harmonic transition-state theory on optB88-vdW//rev-vdW-DF2 run on the reaction N2H4* → NH2NH* + H* on Mo(321) (remark: the same calculation in rev-vdW-DF2 missed its lab check on barriers) finished: log₁₀ of the forward rate constant k_f (s⁻¹) at 200 °C = 7.7, log₁₀ of the forward rate constant k_f (s⁻¹) at 300 °C = 8.6, log₁₀ of the forward rate constant k_f (s⁻¹) at 400 °C = 9.2, log10 of the reverse rate coefficient in s⁻¹ per surface site at 300 °C, for unit coverages of the reacting species = -2.1, log10 of the reactive sticking coefficient at 300 °C = 0.0
harmonic transition-state theory on optB88-vdW//rev-vdW-DF2 run on reaction CH3C(CH2)CHC(CH3)CH2O* → dmpd* + O* on Ru(10-11), dmpd: 2,4-dimethylpentadienyl (remark: the same calculation in rev-vdW-DF2 missed its lab check on barriers) finished: log₁₀ of the forward rate constant k_f (s⁻¹) at 200 °C = 7.5, log₁₀ of the forward rate constant k_f (s⁻¹) at 300 °C = 8.6, log₁₀ of the forward rate constant k_f (s⁻¹) at 400 °C = 9.3, log10 of the reverse rate coefficient in s⁻¹ per surface site at 300 °C, for unit coverages of the reacting species = -2.3
harmonic transition-state theory on optB88-vdW//rev-vdW-DF2 run on ligand loss from Rh(acac)(CH3C(O)CHC(CH2)O)* to give Rh(acac)* and CH3C(O)CHC(CH2)O* on Rh(211), acac: acetylacetonate (remark: the same calculation in rev-vdW-DF2 missed its lab check on barriers) finished: log₁₀ of the forward rate constant k_f (s⁻¹) at 200 °C = 2.7, log₁₀ of the forward rate constant k_f (s⁻¹) at 300 °C = 4.3, log₁₀ of the forward rate constant k_f (s⁻¹) at 400 °C = 5.5, log10 of the reverse rate coefficient in s⁻¹ per surface site at 300 °C, for unit coverages of the reacting species = 3.4
harmonic transition-state theory on RPBE//rev-vdW-DF2 run on decomposition of surface-bound CH3NC to surface-bound CH2NC and hydrogen adatom on Ir(111) finished: log₁₀ of the forward rate constant k_f (s⁻¹) at 200 °C = -1.7, log₁₀ of the forward rate constant k_f (s⁻¹) at 300 °C = 0.4, log₁₀ of the forward rate constant k_f (s⁻¹) at 400 °C = 1.9, log10 of the reverse rate coefficient in s⁻¹ per surface site at 300 °C, for unit coverages of the reacting species = 4.6
harmonic transition-state theory on optB88-vdW//rev-vdW-DF2 run on reaction MoO(OH)* → MoO* + OH* on Mo/Si-terminated tetragonal MoSi2(110) (remark: the same calculation in rev-vdW-DF2 missed its lab check on barriers) finished: log₁₀ of the forward rate constant k_f (s⁻¹) at 200 °C = -5.2, log₁₀ of the forward rate constant k_f (s⁻¹) at 300 °C = -2.1, log₁₀ of the forward rate constant k_f (s⁻¹) at 400 °C = 0.1, log10 of the reverse rate coefficient in s⁻¹ per surface site at 300 °C, for unit coverages of the reacting species = 9.1
harmonic transition-state theory on r2SCAN+rVV10//rev-vdW-DF2 run on the reaction SiBrI* → SiBr* + I* on Si-terminated C49-TiSi2(021) (axes a < c < b) (remark: the same calculation in rev-vdW-DF2 missed its lab check on barriers; the saddle has no imaginary mode on a rigid slab) finished: log₁₀ of the forward rate constant k_f (s⁻¹) at 200 °C = 12.0, log₁₀ of the forward rate constant k_f (s⁻¹) at 300 °C = 12.1, log₁₀ of the forward rate constant k_f (s⁻¹) at 400 °C = 12.1, log10 of the reverse rate coefficient in s⁻¹ per surface site at 300 °C, for unit coverages of the reacting species = 3.0
harmonic transition-state theory on r2SCAN+rVV10//rev-vdW-DF2 run on the reaction MoO(OH)* + H* → MoO* + H2O* on Mo/N-terminated β-Mo2N(001) (remark: the same calculation in rev-vdW-DF2 missed its lab check on barriers; the program warned about an electronic state; the saddle is only one stage's, and another may be higher; DFT didn't follow the whole path) finished: lg(k_f/s⁻¹) at 200 °C, site-normalised, unit coverages = -12.3, lg(k_f/s⁻¹) at 300 °C, site-normalised, unit coverages = -7.8, lg(k_f/s⁻¹) at 400 °C, site-normalised, unit coverages = -4.7, log10 of the reverse rate coefficient in s⁻¹ per surface site at 300 °C, for unit coverages of the reacting species = 11.4
harmonic transition-state theory on optB88-vdW//rev-vdW-DF2 run on decomposition of surface-bound SiHF3 to SiHF2* and F* on Ru/Si-terminated CsCl-type RuSi (110) (remark: the same calculation in rev-vdW-DF2 missed its lab check on barriers; a pose with a barely broken bond is lower; the barrier may be too low, as DFT didn't follow the whole path; it probably has a faster way to split; DFT didn't follow the whole path) finished: log₁₀ of the forward rate constant k_f (s⁻¹) at 200 °C = 1.3, log₁₀ of the forward rate constant k_f (s⁻¹) at 300 °C = 3.1, log₁₀ of the forward rate constant k_f (s⁻¹) at 400 °C = 4.3